Calculated properties

Compound; System; Functional; Remark; Coating thickness t (highest atom of the surface before coating to highest atom of the monolayer, H ignored) [angstrom]
adsorbate-free GaN(101̄0); ordered monolayer of the thiol C6H6S (R-SH → RS* + H*, R = phenyl, H* on a surface anion), 2.43 × 10¹⁴ molecules/cm², 2 per cell; rev-vdW-DF2; this kind of calculation missed its lab check; 3.7
unmodified iridium (111); ordered monolayer of the sulfonic acid C4H10O3S (R-SO3H → RSO3* + ½ H2, R = butyl), 3.93 × 10¹⁴ molecules/cm², 1 per cell; rev-vdW-DF2; this kind of calculation missed its lab check; 6.8
adsorbate-free AlN(101̄0); ordered monolayer of the phosphonic acid C18H39O3P (R-PO(OH)2 → RPO3H* + H*, R = octadecyl, H* on a surface anion), 2.59 × 10¹⁴ molecules/cm², 2 per cell; rev-vdW-DF2; "this kind of calculation missed its lab check; protons moved, so the layer isn't quite the equation's product"; 13.5
adsorbate-free NiAl(110); ordered monolayer of the carboxylic acid C13H10O2 (R-COOH → RCOO* + ½ H2, R = biphenyl-4-yl), 4.33 × 10¹⁴ molecules/cm², 2 per cell; rev-vdW-DF2; this kind of calculation missed its lab check; 11.0